An unsupported (001) film with a thickness of 0.57 nm, made of TaP (I41md, #109) (4-atomic-layer slab, asymmetric termination, ordered F adsorption on the Ta-terminated top side at a coverage of 9 × 10¹⁴ atoms/cm²) was studied in PBEsol on rescaled r2SCAN geometries, where its density of states at the Fermi level (per atom of the conductor) equals 0.555 states/(eV atom).
The band of the rock of CH3 bonded to C (mixed with the C-C stretch of CH3 bonded to C; the lower in wavenumber of 2 such; one mode per cell) at the reacting site before the step O-H* + O-SiH2(NEt2)* → (O)2SiH2* + HNEt2 (earlier: SiH2(NEt2)2 binds at O-H and loses NEt2 as HNEt2) on amorphous InGaZnO4 surface with 6.9 OH groups per nm² (cell covering 1.2 square nanometres) was studied in r2SCAN+rVV10 (remark: such values missed their lab check in r2SCAN+rVV10; one small patch, and a learned potential made the glass), where its harmonic wavenumber equals 1095 cm-1 and its harmonic wavenumber with D in place of H equals 917 cm-1.
Within HSE06 on r2SCAN geometries, an In atom (bonded to 6 O at 2.09 to 2.32 Å) in amorphous InGaO_x (In/Ga = 3/1) (quenched structure 7, no defects) (remark: such values missed their lab check, which had only other elements; a learned potential made the glass) is found to have a quadrupole coupling C_Q of ¹¹⁵In of -189 MHz.
A Be(Zr) center in baddeleyite (ZrO2) (M_tot = 0 μ_B at q = 0, M_tot = 1 μ_B at q = -1, metastable state at q = -1) was studied in DD-r2SCAN (remark: it has rearranged away from the named sites; the same atoms are lower as another defect; one charge is never the lowest (negative U); one vibration describes it poorly; the host also self-traps holes; from an extrapolated curve; such barriers missed their lab check, and real ones can be far lower), where its Marcus capture barrier (hole capture at charge -1) equals 0.15 eV.
The V_Si–Br complex in Ni3Si (Pm-3m, #221) (Br coordinated by 12 Ni, vacancy formation energy included, Br from HBr releasing H2, removed Si referenced to elemental Si) was studied in r2SCAN (remark: not checked against measurements), where its solution energy (without zero-point energy) equals 5.38 eV and its solution energy (with zero-point energy) equals 5.37 eV.
Within HSE06-D3//r2SCAN+rVV10, CO adsorbed on hydroxylated α-Al2O3(0001), with 5.1 terminal OH and 5.1 bridging OH per nm² (coverage 0.73 × 10¹⁴ cm⁻², molecular state) (remark: not checked against measurements) is found to have an adsorption energy (negative if bound) of -0.31 eV.
gaseous SnCl3(SMe) (name: trichloro(methanethiolato)tin) was studied in binary-encounter-Bethe (BEB) theory on G0W0 levels//ωB97X-D3(BJ) (remark: this method missed its lab check), where its peak total electron-impact ionization cross section equals 20.3 Å².
Within ωB97M-V//ωB97X-D3(BJ), the gas-phase dissociative electron attachment e⁻ + Si(GeH3)(NMe2)3 → Si(GeH3)(NMe2)2 + NMe2⁻ (remark: not checked against measurements) is found to have a thermochemical threshold energy at 0 K of 3.58 eV.
Mn on Mo's site in 3R-MoS2 (R3m) was studied in HSE06, where its distance from the Mn atom to its nearest neighbour, S (charge 0) equals 2.32 Å, its displacement of the Mn atom from the lattice site (charge 0) equals 0.11 Å, its distance from the Mn atom to its nearest neighbour, S (charge -1) equals 2.32 Å, its displacement of the Mn atom from the lattice site (charge -1) equals 0.13 Å, its distance from the Mn atom to its nearest neighbour, S (charge -2) equals 2.31 Å and its displacement of the Mn atom from the lattice site (charge -2) equals 0.01 Å.
the bimolecular gas-phase exchange Sn(CH3)4 + SiH2Cl2 → Sn(CH3)3Cl + SiH2ClCH3 was studied in PW6B95-D3(BJ)//ωB97X-D3(BJ) (remark: not checked against measurements; part of the path wasn't followed, so the barrier may be higher), where its activation enthalpy at 298 K (from separated reactants, singlet path) equals 134.2 kJ/mol.
Within CCSD(T)//ωB97X-D3(BJ), the gas-phase dissociation NbEtF4 → NbEtF3 + F (remark: not checked against measurements) is found to have a bond dissociation energy at 0 K of 5.42 eV.
C on O's site in bixbyite In2O3 (Ia-3) (charge +3, spin 1/2, about C1 symmetry, nucleus: C with 2 O at 1.28 Å and 1 In at 2.12 Å, part of the defect, 2.12 Å from the atom with the most spin) was studied in PBEsol on HSE06 geometries (remark: this charge is never the stable one), where its isotropic ¹³C hyperfine coupling a equals 82.2 MHz, its axial ¹³C hyperfine coupling b (A∥ = a + 2b) equals 6.12 MHz and its net spin on the atom (in its Voronoi cell) equals 0.062 electrons.
An H atom (neighbours In at 1.85 Å (which has 5 O), Ga at 1.86 Å (4 O); nearest O at 2.35 and 2.60 Å) at interstitial H (charge -1; as H on metal; nearest metals In at 1.9 Å, Ga at 1.9 Å, Zn at 2.6 Å, Ga at 2.8 Å and Zn at 3.1 Å) in amorphous In-Ga-Zn oxide (In:Ga:Zn = 1:4:1) was studied in LAK on r2SCAN geometries (remark: such values missed their lab check, which had only other elements; a learned potential made the glass; usually not the lowest form at this charge; includes a lasting rearrangement of the glass), where its quadrupole coupling C_Q of ²H equals 0.062 MHz and its field-gradient asymmetry η equals 0.13.
Within r2SCAN, a Ga atom (bonded to 4 O at 1.80 to 1.85 Å) in amorphous In-Ga-Zn oxide (In:Ga:Zn = 3:1:1) (defect-free, quenched sample 5) (remark: such values missed their lab check; a learned potential made the glass) is found to have a quadrupole coupling C_Q of ⁷¹Ga of -16.7 MHz and a field-gradient asymmetry η of 0.18.
Within r2SCAN on HSE06 geometries, Ga on Hf's site next to W on Hf's site in HfZrO4 (Pc) (polar orthorhombic phase, Hf and Zr in alternate (001) planes, charge 0, spin 1/2, about C1 symmetry, nucleus: Zr with 7 O at 2.06 to 2.27 Å, 3.39 Å from the atom with the most spin) is found to have a net spin on the atom (in its Voronoi cell) of 0.009 electrons.
Within HSE06, Ni on Ti's site in anatase TiO2 (I41/amd) (charge +2, spin 1, about C2 symmetry, nucleus: Ti with 6 O at 1.81 to 2.16 Å, 2.16 Å from the atom with the most spin, mean of 2 alike) (remark: hardly checked against measurements for such a metal; a lower, rearranged state exists) is found to have an isotropic ⁴⁷Ti hyperfine coupling a of 1.13 MHz and an axial ⁴⁷Ti hyperfine coupling b (A∥ = a + 2b) of 0.09 MHz.